compound & system & functional & remark & log10(kf/s⁻¹) at 300 °C starting from the adsorbed pre-reaction complex & log10(kf/s⁻¹) at 400 °C starting from the adsorbed pre-reaction complex \\
\hline
hydroxylated α-cristobalite SiO₂(101) (single silanols, 4.9 OH/nm²) & reaction O-InMe(dmp)* + NH3 → O-In(NH2)(dmp)* + CH4 (co-reactant's ligand exchange; following O-H* + InMe2(dmp) → O-InMe(dmp)* + CH4; the grafted In is bonded to one O of the surface; dmp = 3-dimethylaminopropyl), 1.63 nm² cell & transition-state theory on RPBE//r²SCAN+rVV10 & r2SCAN+rVV10 missed its lab check on barriers; a higher saddle may lie on the way & 1.5 & 3.0 \\